Simulation summary

Compound, Symmetry, System, Functional, Result
potassium thallium bromide KTlBr₄, Pnma, (100)-oriented surface, r2SCAN+rVV10, surface formation energy 0.20 J m⁻²
AgCuO, Cmme, -, r2SCAN, theoretical energy band gap 0.59 eV
titanium vanadium boride TiV₃B₈, P6/mmm, -, r2SCAN, heat of formation -0.85 eV per atom
scandium indium nitride ScIn₄N₅, P3m1, -, r2SCAN, average volume per atom 15.3 A^3/atom